{"compound": "amorphous SiO2 with 4.1 OH per nm²", "system": "isopropoxodimethylaluminium adsorbed on a full inhibitor layer of bis(dimethylamino)dimethylsilane (bound by SiMe2(NMe2)2 + H* → SiC4H12N* + C2H7N; 2.1 per nm²), less one molecule per cell,, 1.45 nm² cell, gas at 10 Pa", "method": "transition-state theory on r²SCAN+rVV10", "remark": "not checked against measurements; one patch of a glass that a learned potential made; the reference layer relaxed to a lower form; the slab has a lower form; with estimated vibrations", "log10 of the equilibrium fractional coverage of the molecular (non-dissociated) precursor state at 250 °C, ignoring its reactions": -0.2}
{"compound": "amorphous Si3N4 functionalized with fluorine at 4.3 atoms/nm² and NH at 4.3 groups/nm²", "system": "HfCl4 adsorbed, at a gas pressure of 10 Pa, in a 1.16 nm² simulation cell", "method": "transition-state theory on r²SCAN+rVV10", "remark": "not checked against measurements; one patch of a glass that a learned potential made; the slab has a lower form", "log10 of the equilibrium fractional coverage of the molecular (non-dissociated) precursor state at 250 °C, ignoring its reactions": -4.4}
{"compound": "clean (0001) surface of ruthenium", "system": "methoxytrimethylsilane adsorbed, at a gas pressure of 10 Pa, in a 1.01 nm² simulation cell", "method": "transition-state theory on r²SCAN+rVV10", "log10 of the equilibrium fractional coverage of the molecular (non-dissociated) precursor state at 250 °C, ignoring its reactions": -4.1}
{"compound": "clean (110) surface of tungsten", "system": "tetrakis(dimethylamido)molybdenum adsorbed on a full inhibitor layer of acetic acid (bound by AcOH → C2H3O2* + ½ H2; 7.4 per nm²), less one molecule per cell,, at a gas pressure of 10 Pa, in a 1.48 nm² simulation cell", "method": "transition-state theory on r²SCAN+rVV10", "remark": "not checked against measurements; with estimated vibrations", "log10 of the equilibrium fractional coverage of the molecular (non-dissociated) precursor state at 250 °C, ignoring its reactions": -11.1}
{"compound": "amorphous Al2O3 with 7.2 OH/nm²", "system": "H2 adsorbed on a full inhibitor layer of ethanol (bound by EtOH + OH* → C2H5O* + H2O; 5.4 per nm²), at a gas pressure of 10 Pa, in a 1.11 nm² simulation cell", "method": "transition-state theory on optB88-vdW//r²SCAN+rVV10", "remark": "r2SCAN+rVV10 missed its lab check on layers' densities and losses; one patch of a glass that a learned potential made; the reference surface relaxed to a lower form; the slab has a lower form", "log10 of the equilibrium fractional coverage of the molecular (non-dissociated) precursor state at 250 °C, ignoring its reactions": -8.8}